Calculated properties

Nb3W3Mo3MnFe2 (space group No. 44) by r2SCAN (remark: doubtful) => magnetization M 0.2 μB/atom
gamma′-Co4N, -1% uniaxial strain along [111] by r2SCAN => magnetization M 1.3 μB/atom
CuFeSe2 (space group No. 115), on the lattice of MnFeSe2 by LDA+SOC => magnetization M 0.6 μB/atom
TiMnTe4 (space group No. 164) by MS-B86bl => magnetization M 0.5 μB/atom
PrYO2 (space group No. 166) by r2SCAN (remark: doubtful: the cell isn't fully relaxed) => magnetization M 0.5 μB/atom
VFe3 (space group No. 221), +1% uniaxial strain along [111], other dimensions held by PBEsol (remark: doubtful) => magnetization M 0.7 μB/atom
α-O by rVV10 => magnetization M 1.0 μB/atom
Nb2Mn3Sn (space group R-3m) by r2SCAN+rVV10 => magnetization M 0.9 μB/atom